DFT results

LAK gives tetragonal BaCuInSi2 (I-4m2) (remark: doubtful: it includes the strain energy of another functional's geometry) a formation energy of -0.16 eV/atom. r2SCAN predicts that orthorhombic AlNiCu2 (Pmm2) has an electron-phonon coupling constant λ of 0.196 and an electrons' mean free path at 300 K of 16.69 nm. r2SCAN gives orthorhombic Ga3AlBP5 (Imm2) (lattice fixed to that of Ga3AlBAs5) a theoretical band gap of 1.12 eV. r2SCAN gives triclinic HgAsAlSeTe3 (P1) a formation energy of -0.25 eV/atom.